TiRu4Ge3 (Pmmm) | DFT-r2SCAN | a 3.052 angstrom | b-axis length 4.235 angstrom | lattice parameter c 8.530 angstrom | theoretical density 10.09 g/cc | average nearest-neighbor distance 2.601 angstrom
Ag₃BiGa₂Se₆ (I4̄, tetragonal), constrained to the Ag₃InGa₂Se₆ lattice | DFT-HSE06 | computed minimum direct band gap 1.843 eV